Computed values

At the r²SCAN level, Ag4Sr5Zn [P4/mmm, #123] shows an imaginary dielectric function ε_2 (interband only) at 3 eV of 6.1 and an imaginary dielectric function ε_2 (interband only) at 5 eV of 3.6.

At the r²SCAN level, GePdRh [F-43m, #216] shows an imaginary dielectric function ε_2 (interband only) at 0.5 eV of 13, an imaginary dielectric function ε_2 (interband only) at 0.75 eV of 14, an imaginary dielectric function ε_2 (interband only) at 1 eV of 16, an imaginary dielectric function ε_2 (interband only) at 1.25 eV of 18, an imaginary dielectric function ε_2 (interband only) at 1.5 eV of 21 and an imaginary dielectric function ε_2 (interband only) at 2 eV of 18.

At the r²SCAN level, AgAuCu4 [F-43m, #216] shows an imaginary dielectric function ε_2 (interband only) at 0.5 eV of 98, an imaginary dielectric function ε_2 (interband only) at 0.75 eV of 51, an imaginary dielectric function ε_2 (interband only) at 1 eV of 33, an imaginary dielectric function ε_2 (interband only) at 1.25 eV of 24, an imaginary dielectric function ε_2 (interband only) at 1.5 eV of 14 and an imaginary dielectric function ε_2 (interband only) at 2 eV of 15.

According to r²SCAN, Ti2Mn3Al [P4/mmm] has an imaginary dielectric function ε_2 (interband only) at 0.5 eV of 37, an imaginary dielectric function ε_2 (interband only) at 0.75 eV of 51, an imaginary dielectric function ε_2 (interband only) at 1 eV of 35, an imaginary dielectric function ε_2 (interband only) at 1.25 eV of 22, an imaginary dielectric function ε_2 (interband only) at 1.5 eV of 17 and an imaginary dielectric function ε_2 (interband only) at 2 eV of 17.

At the r²SCAN level, Li12Mg3Si4 [I-43d, #220] shows an imaginary dielectric function ε_2 (interband only) at 3 eV of 15 and an imaginary dielectric function ε_2 (interband only) at 5 eV of 5.3.

At the r²SCAN level, AgCa2Ge2 [P4/mbm, #127] shows an imaginary dielectric function ε_2 (interband only) at 3 eV of 7.9 and an imaginary dielectric function ε_2 (interband only) at 5 eV of 6.9.

At the r²SCAN level, Al [P4132, #213] shows an imaginary dielectric function ε_2 (interband only) at 0.5 eV of 436, an imaginary dielectric function ε_2 (interband only) at 0.75 eV of 208, an imaginary dielectric function ε_2 (interband only) at 1 eV of 103, an imaginary dielectric function ε_2 (interband only) at 1.25 eV of 61, an imaginary dielectric function ε_2 (interband only) at 1.5 eV of 36 and an imaginary dielectric function ε_2 (interband only) at 2 eV of 15.

According to r²SCAN, In3Sc2Y3 [Immm, #71] has an imaginary dielectric function ε_2 (interband only) at 0.5 eV of 26, an imaginary dielectric function ε_2 (interband only) at 0.75 eV of 31, an imaginary dielectric function ε_2 (interband only) at 1 eV of 34, an imaginary dielectric function ε_2 (interband only) at 1.25 eV of 27, an imaginary dielectric function ε_2 (interband only) at 1.5 eV of 25 and an imaginary dielectric function ε_2 (interband only) at 2 eV of 22.

According to r²SCAN, InLaNi [C2/m, #12] has an imaginary dielectric function ε_2 (interband only) at 3 eV of 14 and an imaginary dielectric function ε_2 (interband only) at 5 eV of 7.2.

At the r²SCAN level, Y6In2ON [Fm-3m] shows an imaginary dielectric function ε_2 (interband only) at 3 eV of 8.9 and an imaginary dielectric function ε_2 (interband only) at 5 eV of 6.5.

According to r²SCAN, ordered SrNi2Sb0.5As1.5 [P-4m2, #115] has an imaginary dielectric function ε_2 (interband only) at 0.5 eV of 61, an imaginary dielectric function ε_2 (interband only) at 0.75 eV of 38, an imaginary dielectric function ε_2 (interband only) at 1 eV of 27, an imaginary dielectric function ε_2 (interband only) at 1.25 eV of 16, an imaginary dielectric function ε_2 (interband only) at 1.5 eV of 12 and an imaginary dielectric function ε_2 (interband only) at 2 eV of 8.3.

At the r²SCAN level, Ir2Rh [P-3m1, #164] shows an imaginary dielectric function ε_2 (interband only) at 3 eV of 16 and an imaginary dielectric function ε_2 (interband only) at 5 eV of 4.5.

At the r²SCAN level, Al4AuCa [Cmcm, #63] shows an imaginary dielectric function ε_2 (interband only) at 3 eV of 17 and an imaginary dielectric function ε_2 (interband only) at 5 eV of 4.5.

According to r²SCAN, Ge2Ir2Sm [P4/nmm, #129] has an imaginary dielectric function ε_2 (interband only) at 0.5 eV of 40, an imaginary dielectric function ε_2 (interband only) at 0.75 eV of 29, an imaginary dielectric function ε_2 (interband only) at 1 eV of 39, an imaginary dielectric function ε_2 (interband only) at 1.25 eV of 27, an imaginary dielectric function ε_2 (interband only) at 1.5 eV of 24 and an imaginary dielectric function ε_2 (interband only) at 2 eV of 16.

According to r2SCAN+rVV10, Hg2InCl [Cmcm] has an imaginary dielectric function ε_2 (interband only) at 3 eV of 14 and an imaginary dielectric function ε_2 (interband only) at 5 eV of 4.9.

At the r²SCAN level, AlGa4IrSc [P4/mmm, #123] shows an imaginary dielectric function ε_2 (interband only) at 3 eV of 13 and an imaginary dielectric function ε_2 (interband only) at 5 eV of 9.7.

At the r²SCAN level, IrNiY2 [Amm2, #38] shows an imaginary dielectric function ε_2 (interband only) at 0.5 eV of 25, an imaginary dielectric function ε_2 (interband only) at 0.75 eV of 21, an imaginary dielectric function ε_2 (interband only) at 1 eV of 30, an imaginary dielectric function ε_2 (interband only) at 1.25 eV of 33, an imaginary dielectric function ε_2 (interband only) at 1.5 eV of 30 and an imaginary dielectric function ε_2 (interband only) at 2 eV of 25.

According to r²SCAN, Al8Cu3La3 [Immm, #71] has an imaginary dielectric function ε_2 (interband only) at 0.5 eV of 49, an imaginary dielectric function ε_2 (interband only) at 0.75 eV of 43, an imaginary dielectric function ε_2 (interband only) at 1 eV of 34, an imaginary dielectric function ε_2 (interband only) at 1.25 eV of 33, an imaginary dielectric function ε_2 (interband only) at 1.5 eV of 29 and an imaginary dielectric function ε_2 (interband only) at 2 eV of 28.

According to r²SCAN, B2DyRh3 [P6/mmm, #191] has an imaginary dielectric function ε_2 (interband only) at 0.5 eV of 41, an imaginary dielectric function ε_2 (interband only) at 0.75 eV of 40, an imaginary dielectric function ε_2 (interband only) at 1 eV of 27, an imaginary dielectric function ε_2 (interband only) at 1.25 eV of 26, an imaginary dielectric function ε_2 (interband only) at 1.5 eV of 27 and an imaginary dielectric function ε_2 (interband only) at 2 eV of 15.

According to r²SCAN, MoRhIr2 [Amm2] has an imaginary dielectric function ε_2 (interband only) at 3 eV of 41 and an imaginary dielectric function ε_2 (interband only) at 5 eV of 10.

At the r²SCAN level, CeCo2P2 [I4/mmm] shows an imaginary dielectric function ε_2 (interband only) at 3 eV of 13 and an imaginary dielectric function ε_2 (interband only) at 5 eV of 9.7.

At the r²SCAN level, Pd5Pt3 [R-3m, #166] shows an imaginary dielectric function ε_2 (interband only) at 3 eV of 10 and an imaginary dielectric function ε_2 (interband only) at 5 eV of 4.2.

At the r²SCAN level, LaNi4Y [F-43m, #216] shows an imaginary dielectric function ε_2 (interband only) at 0.5 eV of 70, an imaginary dielectric function ε_2 (interband only) at 0.75 eV of 65, an imaginary dielectric function ε_2 (interband only) at 1 eV of 65, an imaginary dielectric function ε_2 (interband only) at 1.25 eV of 48, an imaginary dielectric function ε_2 (interband only) at 1.5 eV of 28 and an imaginary dielectric function ε_2 (interband only) at 2 eV of 24.

At the r²SCAN level, Y2Ru2Ga [Immm] shows an imaginary dielectric function ε_2 (interband only) at 3 eV of 17 and an imaginary dielectric function ε_2 (interband only) at 5 eV of 6.6.